Computed values

GGA-PBEsol predicts that orthorhombic Rh2Sn3Pb (space group Fmm2, orthorhombic) has a volume of 19.9 Å³ per atom.

r2SCAN+D3(BJ) gives SiGeCl4 (space group Pmn21) (+1% biaxial strain in the (100) plane) a calculated band gap of 2.18 eV.